First-principles data

Q: What does MACE-MPA-0 (machine-learned potential) give for TiSiC$_{2}$ (space group #160) (remark: doubtful: it includes the strain energy of another functional's geometry)?
A: The enthalpy of formation is 0.35 eV/atom.

Task: estimate the DFT-LDA result for Tl$_{2}$VI$_{5}$Br (space group #107) (remark: doubtful: it includes the strain energy of another functional's geometry).
Answer: enthalpy of formation -0.93 eV/atom

Task: estimate the vdW-DF3-opt1 result for Na$_{2}$PdS$_{2}$ (space group #36) (remark: doubtful: it includes the strain energy of another functional's geometry).
Answer: enthalpy of formation -0.94 eV/atom

Task: estimate the r²SCAN result for MoTa$_{2}$W$_{5}$ (space group #6).
Answer: enthalpy of formation -0.08 eV/atom

Q: What does PET-MAD-S 1.6 (machine-learned potential) give for Sr3SnS4 (space group Pm-3m)?
A: The enthalpy of formation is -1.99 eV/atom.

Task: estimate the MACE-MPA-0 (machine-learned potential) result for Nb$_{2}$O$_{5}$ (niobia) (space group #51).
Answer: enthalpy of formation -2.68 eV/atom
When Nb2O5 (phase not stated) is measured, the formation enthalpy is -1940 kJ/mol (298 K).

Q: What does MACE-MPA-0 (machine-learned potential) give for Ga$_{3}$Cd$_{2}$ (space group #166)?
A: The enthalpy of formation is 0.05 eV/atom.

Q: What does GGA-PBEsol give for LuSi$_{2}$ (lutetium disilicide) (space group #141)?
A: The enthalpy of formation is -0.50 eV/atom.